Calculated properties

Al(CH3)3I on Al-terminated γ-TiAl(110) / r2SCAN+rVV10//rev-vdW-DF2 (remark: the same calculation in rev-vdW-DF2 missed its lab check; the slab's lower magnetic state isn't used) / formation energy (reference phases: Al(s), CH4(g), HI(g), H2(g)) -0.06 eV
one Cr atom on free-standing monolayer 1H-WS2 with two neighbouring empty S columns / rev-vdW-DF2 on r2SCAN+rVV10 geometries (remark: the same calculation in r2SCAN+rVV10 missed its lab check; a lower path may be missing) / energy at the penetration transition state, referenced to the free atom -1.18 eV / E_TS for penetration vs. adatom on the pristine sheet -0.11 eV
GaAs (gallium arsenide) [No. 216], primary As recoil, 4 Ga nearest neighbours, 144-atom supercell at 0 K, initial velocity ~3° from [-1-1-1] and 3° from the vector to one of those neighbours, aimed to miss the Ga atom 2.5 Å ahead by 0.1 Å / r2SCAN molecular dynamics (remark: not checked against measurements; from the kinematics of one head-on collision with a free atom) / kinematic threshold energy E_th of incident H ions for any lasting lattice damage 198 eV / kinematic threshold energy E_th of incident He ions for any lasting lattice damage 54.0 eV / kinematic threshold energy E_th of incident B ions for any lasting lattice damage 23.6 eV / kinematic threshold energy E_th of incident F ions for any lasting lattice damage 16.1 eV / kinematic threshold energy E_th of incident Ar ions for any lasting lattice damage 11.5 eV / kinematic threshold energy E_th of incident As ions for any lasting lattice damage 10.4 eV
SiF2CH3(ads) → CH3(ads) + SiF2(ads) on Si-terminated t-WSi2(112) / RPBE//rev-vdW-DF2 (remark: not checked against measurements) / energy of reaction with all species adsorbed separately 0.05 eV
MgO (magnesium oxide), complex of B on the Mg site and F on the O site (B_Mg–F_O), ground-state configuration in each charge state / DD-r2SCAN (remark: not checked against measurements) / (2+/+) charge transition level above the VBM 6.23 eV / dε(+2/+1)/dP, referenced to the VBM -14 meV/GPa / pressure coefficient of the depth of the (+2/+1) charge transition level below the conduction band edge 79 meV/GPa
amorphous InGaZnO4 (cooled at 3 K/ps), O atom (bonded to 2 In, 1 Ga and 1 Zn; 3.76 Å from the defect) at interstitial H (charge -1; as a hydroxyl; nearest metals Zn at 2.3 Å, Ga at 2.3 Å, In at 2.5 Å, Ga at 2.8 Å and In at 2.8 Å) / DFT (r2SCAN) (remark: such values missed their lab check; a learned potential made the glass; it may ionize in a larger cell; metals trap two of the electrons, and in HSE06 such forms are almost never as stable as charge +1) / ¹⁷O quadrupole coupling C_Q (eQV_zz/h) 1.73 MHz / asymmetry parameter of the nuclear quadrupole interaction 0.66
the gas-phase addition MoO2I2 + CH3OH → Mo(OHCH2O)(OH)I2 / PBE0-D3(BJ)//ωB97X-D3(BJ) (remark: not checked against measurements) / Δ_rH(298 K) 7.8 kJ/mol
bare (001) surface of the monoclinic polymorph of HfO2, ordered monolayer of the alcohol C12H26O (R-OH → RO* + H*, R = dodecyl, H* on a surface anion), 3.79 molecules/nm², 1 per cell / rev-vdW-DF2 (remark: this kind of calculation missed its lab check) / monolayer height, measured from the uncoated surface's highest atom to the molecules' highest atom with H omitted 10.6 Å
reaction Ni(EtCp)2* → Ni(cyclo[C(CHCH3)CHCHCHCH])(EtCp)* + H* on Al/Ni-terminated NiAl(110) / optB88-vdW//rev-vdW-DF2 (remark: the same calculation in rev-vdW-DF2 missed its lab check) / intrinsic activation energy of the surface step, from the adsorbed reactant 0.95 eV / energy of the activated complex relative to the reactant in the gas phase -0.19 eV
the Rh vacancy on fcc Rh(111), in a larger cell of 150 sites, ideal cut / RPBE (remark: the same calculation in r2SCAN missed its lab check on pure metals' adatoms) / E_m 1.26 eV
gaseous Mo(iPrCp)H2⁺, rearranged, cation of: dihydrido(isopropylcyclopentadienyl)molybdenum / ωB97M-V//ωB97X-D3(BJ) / spin multiplicity of the ground state 3
Si(100)-(2×1):H with one H on each dimer atom, etch step (*Si)2(*SiH)SiF + HF(g) + HF(g) → (*Si)2SiF2 + *SiH2 + HF(g) (HF breaking the Si-Si dimer bond, with a second HF as the proton's relay), A = 1.18 nm² per surface cell / RPBE//r2SCAN+rVV10 (remark: r2SCAN+rVV10 missed its lab check on barriers) / intrinsic barrier from the adsorbed state 1.54 eV / transition-state energy relative to the separated reactants 1.29 eV
bare beta-Si3N4 (0001), band of the antisymmetric C-H stretch of CH2 bonded to C and N (one mode per cell) at the reacting site after the step Hf(NEtMe)4 → Hf(NEtMe)3* + NEtMe*, A_cell = 1.5 nm² / rev-vdW-DF2 (remark: such values missed their lab check in r2SCAN+rVV10; the product may have lower forms) / harmonic vibrational frequency 2844 cm⁻¹
zinc-blende Si0.5Ge0.5, H interstitial defect (H_i), an ordered alloy, charge 0, spin 1/2, about C3v symmetry, nucleus: H with 1 Si at 1.58 Å, part of the defect, 4.33 Å from the atom with the most spin / hybrid DFT (HSE06) (remark: this charge is never the stable one; probably depends on the cell's size; sensitive to the k-mesh) / Voronoi spin population of the atom 0.056 electrons / spin-up minus spin-down s occupation in the atom's PAW sphere 0.029 electrons
Mo on W's site in free-standing monolayer 2H-WS2 / r2SCAN+rVV10 / stable defect charge q (E_F = midgap) 0.00 e
sublimation Zn2(C7H12NS2)4(s) → Zn2(C7H12NS2)4(g) (C7H12NS2 has SMILES CC1CCN(C(=S)[S-])CC1), P-1 phase, molecular solid, 1 formula unit in each primitive cell / PBE0-D4//rev-vdW-DF2 (remark: the same calculation in rev-vdW-DF2 missed its lab check on differences between like compounds) / static energy of sublimation ΔE_sub, phonons and molecular vibrations excluded 251.2 kJ/mol / estimated sublimation enthalpy ΔH_sub at 298 K (static ΔE_sub − 2RT) 246.3 kJ/mol / D4 contribution to ΔE_sub (static) 245.3 kJ/mol